Simulation summary

Crystal, Space group, Theory, Shear modulus G [GPa], Modulus of elasticity in tension [GPa]
As4CsPd4Rh4Zn2, "P4/mmm, no. 123", r2SCAN+rVV10, 44, 114
Ba6BiAl(BO3)6, R-3, r2SCAN+rVV10, 40, 104
Pt19Ag6Au5B4, Pm, DFT-r2SCAN, 51, 141
KGa2Mo6N9, P-6c2, DFT-r2SCAN, 108, 269
NaCaPd8Al2, P4/nmm, DFT-r2SCAN, 47, 123
As6Co20K, "P-3m1, no. 164", DFT-r2SCAN, 36, 98
Tm4Y3P3S6, P31m, r2SCAN+rVV10, 46, 113
KNa2Sb, "Fm-3m, no. 225", r2SCAN+rVV10, 16, 39